First-principles data

We ran r2SCAN+rVV10 on Zn+Ta co-substituted rocksalt GaN (cation-site fractions: 8.33% Zn, 4.17% Ta) (fully relaxed Ga$_{42}$Zn$_4$Ta$_2$N$_{48}$ supercell, one special quasi-random structure) and found that its average effective coordination number of N is 5.9 and its average bond length of N is 2.111 Å. When perovskite-type SrTiO$_3$ in which zirconium replaces 7 of the titanium atoms in 8 formula units (disorder modeled by one quasirandom supercell at zero stress) is calculated with DFT-PBEsol (remark: not checked against measurements), the ΔE$_f$ w.r.t. 0.125 SrTiO$_3$ + 0.875 SrZrO$_3$ (both perovskite) is 41.5 meV per formula unit. We ran DFT-r2SCAN on an O atom (bonded to 1 In, 1 Ga and 2 Zn; 2.68 Å from the defect) at an O vacancy (charge +2; the missing O was bonded to 1 In, 1 Ga and 1 Zn; nearest metals Zn at 2.1 Å, Ga at 2.7 Å, In at 2.9 Å, Zn at 3.4 Å and Ga at 3.5 Å) in In-Ga-Zn oxide (amorphous, 1:2:1 metal atomic ratio) (remark: not checked against measurements; a learned potential made the glass; includes a lasting rearrangement of the glass; without the cell's charged background, about 0.2 eV higher per unit of positive charge; with the core hole its sign may differ) and found that its initial-state contribution to the O 1s binding energy shift from the average over O atoms in the defect-free film is 0.12 eV and its change in the atom's initial-state O 1s binding energy on introducing the defect is 0.32 eV. We ran LAK on r2SCAN geometries on an In atom (neighbours O at 2.09, 2.10, 2.12, 2.19, 2.30 and 2.30 Å; nearest metal Zn at 3.03 Å; 2.33 Å from the defect) at interstitial H (charge +1; as a hydroxyl; nearest metals In at 2.3 Å, Zn at 2.5 Å, In at 2.6 Å, Zn at 3.0 Å and In at 3.1 Å) in In-Ga-Zn oxide (amorphous, 2:1:3 metal atomic ratio) (remark: such values missed their lab check, which had only other elements; a learned potential made the glass) and found that its ¹¹⁵In quadrupole coupling C_Q (eQV_zz/h) is -171 MHz and its electric field gradient asymmetry parameter is 0.59. We ran LDA + Kubo-Greenwood on PBEsol geometries on randomly placed interstitial O atoms in VSi2 (P6222) (3.2 per 100 lattice sites, atoms at rest, averaged over directions) (remark: not checked against measurements; the host has few or slow carriers, so it may be off severalfold; the interstitials may not be on their most stable site; another site could change it twofold or more) and found that its residual resistivity ρ$_0$ is 136 μΩ·cm and its ρ$_{res}$/c (c = defect concentration) is 43 μΩ cm per % of sites. We ran non-spin-polarized r2SCAN+rVV10//rev-vdW-DF2 in VASP on CH$_2$CO* dissociation into CH$_2$* and CO* on Ru(10$\bar{1}$5) (remark: the same calculation in rev-vdW-DF2 missed its lab check; these minima needn't be the lowest) and found that its intrinsic forward barrier from the minimum immediately before the transition state is 0.248 eV and its intrinsic reverse barrier from the local minimum adjoining the transition state on the product side is 1.122 eV. When SiO$_2$ (P3$_1$21) (α-quartz form, balanced biaxial tensile strain parallel to (11$\bar{2}$0), with Poisson relaxation along the normal) is calculated with DFT-r2SCAN (remark: not checked against measurements; approximate; only a few wavevectors were tested), the elastic-instability-limited theoretical strength (true stress) is 41.2 GPa and the nominal biaxial strain at the first lattice instability is 24.2 %. When the Ti interstitial in monoclinic HfO$_2$ (charge -1, spin 1/2, about C1 symmetry, nucleus: Hf with 7 O at 2.10 to 2.30 Å and 1 Ti at 2.51 Å, 2.51 Å from the atom with the most spin) is calculated with PBEsol on HSE06 geometries (remark: hardly checked against measurements for such a metal; the orbital term is left out, and may be large; the isotropic part lacks core polarization), the Hf-177 isotropic HFCC is -3.72 MHz and the axial part (A∥ − A$_{iso}$)/2 of the ¹⁷⁷Hf hyperfine tensor is 3.12 MHz.